Computed values

HfO2 (Pca2₁), coherently strained (001) film, -3% biaxial, single ferroelectric domain, 1-axis long, 3-axis parallel to the fluorite-referenced polarization by r²SCAN+rVV10 (remark: not checked against measurements) -> elastic modulus C44 105 GPa, elastic modulus C55 118 GPa, elastic modulus C66 171 GPa
Si-alloyed polar Pca2₁ HfO2 with Si on 9.38% of cation sites, zero stress, single Hf29Si3O64 SQS, single domain, axis 1 ∥ long axis, axis 3 ∥ P (fluorite reference) by DFT-LDA (remark: not checked against measurements) -> elastic modulus C44 78 GPa, elastic modulus C55 23 GPa, elastic modulus C66 96 GPa
Ti-alloyed polar Pca2₁ ZrO2 with Ti on 12.5% of cation sites, (111) layer strained biaxially by -2%, random alloy modelled by a single Zr28Ti4O64 SQS, no domain walls, long axis as 1 and polarization direction as 3, fluorite taken as the nonpolar reference by DFT-LDA (remark: not checked against measurements) -> elastic modulus C44 85 GPa, elastic modulus C55 98 GPa, elastic modulus C66 136 GPa
polar orthorhombic Pca21 phase of HfO2 in which aluminum replaces 6.25% of the cations, filling consecutive cation planes normal to c one at a time, and 1.56% of the oxygen atoms are removed for charge balance, stress-free Hf30Al2O63 cell, monodomain, 1 = long axis, 3 = polarization direction with fluorite as the nonpolar reference by DFT (PBEsol) (remark: not checked against measurements) -> elastic modulus C44 79 GPa, elastic modulus C55 75 GPa, elastic modulus C66 119 GPa
polar orthorhombic (Pca2_1) Hf0.5Zr0.5O2, La on 12.5% of cation sites, Ge on 6.25% of cation sites, compensating O vacancies on 3.12% of O sites, zero stress, single Hf13Zr13La4Ge2O62 SQS, single domain, axis 1 ∥ long axis, axis 3 ∥ P (fluorite reference) by DFT-LDA (remark: not checked against measurements; the polar phase is strongly distorted) -> elastic modulus C44 55 GPa, elastic modulus C55 45 GPa, elastic modulus C66 85 GPa
vacancy-compensated Ba-doped Pca2₁ Hf0.5Zr0.5O2, Ba on 6.25% of cation sites and vacancies on 3.12% of O sites, zero stress, single Hf15Zr15Ba2O62 SQS, single domain, axis 1 ∥ long axis, axis 3 ∥ P (fluorite reference) by HSE06 hybrid DFT (remark: not checked against measurements) -> elastic modulus C44 86 GPa, elastic modulus C55 69 GPa, elastic modulus C66 95 GPa
vacancy-compensated Mg-doped Pca2₁ HfO2, Mg on 3.12% of cation sites and vacancies on 1.56% of O sites, (001) layer strained biaxially by +2%, random alloy modelled by a single Hf31MgO63 SQS, no domain walls, long axis as 1 and polarization direction as 3, fluorite taken as the nonpolar reference by DFT-LDA (remark: not checked against measurements) -> elastic modulus C44 85 GPa, elastic modulus C55 77 GPa, elastic modulus C66 113 GPa
polar orthorhombic (space group No. 29) HfO2 with Sn on 3.12% of cation sites and uncompensated V_O on 1.56% of the O sublattice, zero stress, single Hf31SnO63 SQS, single domain, axis 1 ∥ long axis, axis 3 ∥ P (fluorite reference) by DFT (PBEsol) (remark: not checked against measurements) -> elastic modulus C44 86 GPa, elastic modulus C55 86 GPa, elastic modulus C66 122 GPa